First-principles data

formula  space group  functional  formation energy per atom [eV atom⁻¹]
Ta2CoAl3  P63/mmc  DFT (PBEsol)  -0.42